Simulation summary

| formula | system | method | remark | result |
|---|---|---|---|---|
| amorphous InZnO_x (In/Zn = 2/1) | O atom (bonded to 4 In; 3.93 Å from the defect) at interstitial H (charge -1; as H on metal; nearest metals In at 1.8 Å, In at 2.1 Å, In at 2.4 Å, Zn at 3.0 Å and Zn at 3.1 Å) | DFT (r2SCAN) | such values missed their lab check; a learned potential made the glass; usually not the lowest form at this charge | quadrupole coupling C_Q of ¹⁷O -2.50 MHz; field-gradient asymmetry η 0.48 |
| amorphous InZnO_x (In/Zn = 5/1) | In atom (bonded to 5 O at 2.07 to 2.22 Å), sample 4, generated by quenching, no defect introduced | DFT (r2SCAN) | such values missed their lab check, which had only other elements; a learned potential made the glass; the sign means little, as η is near 1 | quadrupole coupling C_Q of ¹¹⁵In 204 MHz; field-gradient asymmetry η 0.96 |